Computed values

PBEsol on HSE06 geometries predicts that the mean line of the regular Zn atoms inside the amorphous InGaZn4O7 in a stack of a-HfO₂ on a-InGaZn₄O₇ (remark: one small model of the interface) has a standard deviation of the initial-state Zn 2p core-level shift across atoms of 0.21 eV.

DFT-PBEsol gives N-doped monoclinic Hf₀.₅Zr₀.₅O₂ (P21/c) with N on 6.25% of anion sites and charge-compensating vacancies on 3.12% of O sites (stress-free, one quasi-random Hf16Zr16O58N4 cell) (remark: not checked against measurements) an orientationally averaged ε_∞ of 5.27.

r²SCAN+rVV10 gives the etch step (*O)2SiF2 + CF4(g) → (*O)SiF3 + *OCF3 (CF4 breaking the Si-O back bond; once the site has reacted with 1 HF) on hydroxylated (101) face of α-cristobalite (SiO₂) bearing 4.9 Q³ silanols per nm² (1.63 nm² cell) a change in outward dipole moment per cell from the initial surface to the adsorbed products of -0.06 e Å.

B2GP-PLYP-D3(BJ)//ωB97X-D3(BJ) gives the gas-phase dissociative ionization e⁻ + B(SiH3)Cl2 → B(SiH3)Cl + Cl⁺ + 2 e⁻ (remark: not checked against measurements) a 0 K thermochemical threshold energy of 17.89 eV.

r²SCAN+rVV10 predicts that CaTiO₃ perovskite (stress-free, space group Pnma) (remark: not checked against measurements) has an effective coordination number of Ti of 6, a maximum atomic displacement of Ti relative to its ideal position of 0.00 Å and a maximum atomic displacement of O relative to its ideal position of 0.44 Å.

one-shot HSE06 on r²SCAN+rVV10 orbitals and geometries gives an unsupported ultrathin film of alpha-phase Al₂O₃ (corundum, R-3c) consisting of 6 cation layers parallel to (11-20) (indexed on a 4.8 × 4.8 × 13.0 Å cell, with 2 HCl taken up on each face per 36 Å² cell) (remark: this method missed its lab check; sensitive to the arrangement of H; the k-mesh can miss a band edge) an ionisation potential from the bulk valence band maximum averaged over the two faces of 9.69 eV.

DFT-HSE06 predicts that interstitial H in wurtzite cadmium sulfide (with the pure elements as reservoirs) (remark: not checked against measurements) has a formation energy with the Fermi level at midgap of 0.50 eV, a preferred defect charge q with the electron chemical potential at mid-gap of 1 e, a formation energy E_f of the defect with charge +1 for a Fermi level at the top of the valence band of -0.62 eV and a formation energy E_f of the defect with charge -1 for a Fermi level at the top of the valence band of 3.71 eV.

transition-state theory on rev-vdW-DF2//r²SCAN+rVV10 gives MoO2Cl2 adsorbed on a full inhibitor layer of CF3COOH (bound by CF3COOH → C2O2F3* + ½ H2; 5.6 per nm²) on clean TiN (100) facet (1.78 nm² cell, gas at 10 Pa) (remark: not checked against measurements; with estimated vibrations) a log10 of the equilibrium fractional coverage by the intact molecule at 400 °C, ignoring reactions of -11.8.

LAK on r²SCAN geometries gives 3C-SiC (F-43m) with Ga on 6.25% of the C sites (3.0×10²¹ cm⁻³) (periodic array of neutral dopants, at the undoped r2SCAN lattice, no spin-orbit coupling) (remark: not checked against measurements; its carriers are neither clearly free nor bound; the conduction band edge is ill-defined) a doping-induced shift ΔE of the lowest sublevel of the split CB edge for minority-spin electrons of -0.411 eV, a spectral weight of the lowest minority-spin CBM-derived level of 30 %, a shift of the second-lowest minority-spin CBM-derived level upon doping of 0.227 eV and a CBM spectral weight in the second lowest of its split levels (minority spin) of 65 %.

rev-vdW-DF2 predicts that cyclo[C(CCH2)CHCH(O)CHCHCH] adsorbed on Mo(111) (remark: this method missed its lab check) has a formation energy (gas-phase references: CH₄, H₂O, H₂) of 6.24 eV.

DFT-r2SCAN gives an O atom (bonded to 2 Ga and 1 Zn; 2.99 Å from the defect) at an O vacancy (charge 0; the missing O was bonded to 2 In and 1 Zn; nearest metals In at 1.6 Å, In at 1.7 Å, Zn at 2.2 Å, Ga at 3.2 Å and Zn at 3.3 Å) in low-density amorphous InGaZnO₄ (5.24 g/cm³) (remark: not checked against measurements; a learned potential made the glass; with the core hole its sign may differ) an initial-state O 1s core-level shift (CLS) from the mean O binding energy in the defect-free film of -0.02 eV and a change in the atom's initial-state O 1s binding energy on introducing the defect of 0.24 eV.

DFT-r2SCAN gives one H sitting in an O vacancy of amorphous Ga-Zn oxide having Ga:Zn = 2:1 (charge +1, with H bonded to Ga at 1.56 Å, Zn at 2.24 Å, and 2.64 Å from the nearest O) (remark: a learned potential made the glass; this method's wavenumbers just missed their lab check) a harmonic ν_max of H of 1892 cm^-1 and a q_Bader(H) of -0.41 e.

ωB97M-V//ωB97X-D3(BJ) predicts that ZrCl₂(NH₂)⁺ → NH₂⁺ + ZrCl₂ (gas phase) (remark: not checked against measurements) has a dissociation energy D_0 of 8.52 eV.

DFT (LDA) gives monoclinic (P21/c) Hf0.5Zr0.5O2 with Sn on 12.5% of the cation sites (stress-free, one quasi-random Hf14Zr14Sn4O64 cell) (remark: not checked against measurements) a ΔE vs. Pca2_1 of -32.8 meV per formula unit.

ωB97M-V//PBE0-D3(BJ) predicts that the gas-phase reaction ZrCl4 + H2S → ZrCl3(SH) + HCl (remark: not checked against measurements; the saddle lies below the separated products; the barrier from the reactants' complex may be much higher) has an enthalpy of activation, ΔH‡, at T = 298 K for a single step, with separated reactants as the zero of enthalpy of 65.2 kJ mol⁻¹, an activation Gibbs energy ΔG‡ at 298 K and 1 bar for a single step, with separated reactants as the zero of energy of 105 kJ mol⁻¹, an activation Gibbs energy ΔG‡ at 500 K and 1 bar for a single step, with separated reactants as the zero of energy of 132 kJ mol⁻¹ and an activation Gibbs energy ΔG‡ at 700 K and 1 bar for a single step, with separated reactants as the zero of energy of 159 kJ mol⁻¹.

HSE06 + transition-state theory with r²SCAN prefactors gives an O vacancy holding one H in amorphous Ga-Zn oxide (Ga:Zn = 1:1) (mean over sites) (remark: a learned potential made the glass; not checked against measurements) an order of magnitude (log10) of the per-second rate of the lowest-barrier hop from H on metal to hydroxyl at 100 °C, charge +1 of -4.9, an order of magnitude (log10) of the per-second rate of the lowest-barrier hop from H on metal to hydroxyl at 250 °C, charge +1 of 0.3 and an order of magnitude (log10) of the per-second rate of the lowest-barrier hop from H on metal to hydroxyl at 400 °C, charge +1 of 3.2.

PBEsol on rescaled r²SCAN geometries predicts that tantalum nitride (No. 187) has an E_form of -1.33 eV per atom. As measured, TaN (hexagonal) has a formation enthalpy of -251 kJ/mol, or -1.3 eV/atom (298 K).

DFT-HSE06 gives an O atom (bonded to 1 Ga at 1.87 Å, 2 Zn at 2.04 to 2.17 Å and 1 In at 2.17 Å; 3.5 Å from the defect's centre; 4.1 Å into the amorphous InGaZnO4 from the interface) at interstitial H (charge +1; 4.7 Å into the amorphous InGaZnO4 from the interface) in a stack of a-Al₂O₃ on a-InGaZnO₄ (remark: one small model of the interface; includes a wider rearrangement of the stack) an IAO-derived net atomic charge q(O) in the ground state of -0.98 e.

DFT-r2SCAN gives Si substituting for Ni at the metastable form of the coincidence interface of Si-terminated NiSi2(111) with N-terminated TiN(111) (one antisite atom per 0.88 nm², matched at 7:12 surface cells, rotated by 10.9°, TiN strained by -2.8% and -2.8%) (remark: not checked against measurements; an idealized interface, with no sites tried inside the TiN; the clean interface may be only metastable) a solute segregation energy to the energetically preferred site from a substitutional site in bulk NiSi₂ (negative if bound) of -2.27 eV.

r²SCAN-D4//ωB97X-D3(BJ) predicts that the gas-phase dissociation MoOCl(OMe) → MoOCl + OCH3 (remark: not checked against measurements) has a bond dissociation energy (BDE) at 0 K of 4.00 eV.

r²SCAN+rVV10 predicts that defect-pyrochlore SrTiO3 (stress-free, space group Fd-3m) (remark: not checked against measurements; the defect-pyrochlore cell's phonons weren't tested) has a shortest lattice parameter of 10.207 Å, a median cell edge length of 10.207 Å, a longest cell parameter of 10.207 Å, a V_f.u. of 66.46 Å^3 and a greatest distance of any atom from its ideal site of 0.12 Å.

ωB97M-V//ωB97X-D3(BJ) predicts that the gas-phase dissociative ionization e⁻ + Ga(EtCp)Me → GaMe + EtCp⁺ + 2 e⁻ (remark: not checked against measurements; a ground state's spin is unsure) has a 0 K thermochemical threshold energy of 9.05 eV.

PBEsol + Landauer transport gives interstitial H at the Σ11 (113)[1-10] symmetric tilt grain boundary in fluorite CoSi2 (2.13 solute atoms per nm²) (remark: the same calculation in r2SCAN missed its lab check on pure metals' clean boundaries) a change in specific resistance relative to the clean grain boundary of 0.42 fΩ m², a specific resistance (resistance × area) of 2.27 fΩ m², a mean electron reflection probability of 64.8 % and an area-normalised Landauer conductance, G/A of 0.2852 ×10¹⁵ S/m².

CCSD(T)//ωB97X-D3(BJ) predicts that the gas-phase dissociative electron attachment e⁻ + Ru(CO)2(N2) → Ru(CO)2⁻ + N2 (remark: not checked against measurements) has a 0 K thermochemical threshold energy of -0.50 eV.